Calculated properties

amorphous InGaZnO4 of low density (5.53 g/cm³), O vacancy (charge +1) by HSE06 on r²SCAN geometries (remark: not checked against measurements; a learned potential made the glass; such forms are almost never the stable ones; some sites may ionize in a larger cell) → standard deviation of the whole ESR pattern from In, Ga and H hyperfine splittings (mean over 29 sites) 206.3 mT, standard deviation of the whole ESR pattern from In, Ga and H hyperfine splittings (lowest of 29 sites) 11.0 mT, standard deviation of the whole ESR pattern from In, Ga and H hyperfine splittings (highest of 29 sites) 587.7 mT, scatter (1σ) of the standard deviation of the whole ESR pattern from In, Ga and H hyperfine splittings (over 29 sites) 160.8 mT
amorphous mixed oxide of indium, gallium and zinc in the atomic proportions 1:3:6, O vacancy (charge +1; the missing O was bonded to 4 Zn; nearest metals Zn at 1.9 Å, Zn at 2.0 Å, Zn at 2.3 Å, Zn at 2.5 Å and Zn at 2.6 Å) by r2SCAN (remark: not checked against measurements; a learned potential made the glass; it may ionize in a larger cell; this form is never the stable one in HSE06) → standard deviation of the whole ESR pattern from In, Ga and H hyperfine splittings 26.9 mT, standard deviation of the whole ESR pattern from In, Ga and H hyperfine splittings (without the nucleus that adds most) 18.3 mT, participation ratio of the spin (as a share of a cell of about 150 atoms) 0.109
amorphous mixed oxide of indium, gallium and zinc in the atomic proportions 1:1:2, O vacancy holding one H (charge 0; as H on metal; the missing O was bonded to 1 In, 1 Ga and 2 Zn; nearest metals In at 2.0 Å, In at 2.0 Å, Zn at 2.1 Å, Ga at 2.6 Å and Zn at 3.3 Å) by HSE06 on r²SCAN geometries (remark: not checked against measurements; a learned potential made the glass; it may ionize in a larger cell; this form is never the stable one in HSE06) → standard deviation of the whole ESR pattern from In, Ga and H hyperfine splittings 273.6 mT, standard deviation of the whole ESR pattern from In, Ga and H hyperfine splittings (without the nucleus that adds most) 154.5 mT, participation ratio of the spin (as a share of a cell of about 160 atoms) 0.069
amorphous Ga-Zn oxide (Ga:Zn = 1:2), interstitial H (charge 0; as H on metal; nearest metals Zn at 1.7 Å, Zn at 1.8 Å, Zn at 1.9 Å, Zn at 2.8 Å and Zn at 3.5 Å) by r2SCAN (remark: not checked against measurements; a learned potential made the glass; the structure isn't a minimum in HSE06; this form is never the stable one in HSE06) → standard deviation of the whole ESR pattern from In, Ga and H hyperfine splittings 10.4 mT, standard deviation of the whole ESR pattern from In, Ga and H hyperfine splittings (without the nucleus that adds most) 0.5 mT, participation ratio of the spin (as a share of a cell of about 160 atoms) 0.050
amorphous mixed oxide of indium, gallium and zinc in the atomic proportions 2:1:1, O vacancy (charge +1; the missing O was bonded to 2 In and 1 Ga; nearest metals In at 2.0 Å, In at 2.1 Å, Ga at 2.8 Å, Zn at 3.7 Å and Ga at 3.8 Å) by LAK on r²SCAN geometries (remark: not checked against measurements; a learned potential made the glass; this form is never the stable one in HSE06) → standard deviation of the whole ESR pattern from In, Ga and H hyperfine splittings 420.7 mT, standard deviation of the whole ESR pattern from In, Ga and H hyperfine splittings (without the nucleus that adds most) 45.8 mT, participation ratio of the spin (as a share of a cell of about 170 atoms) 0.035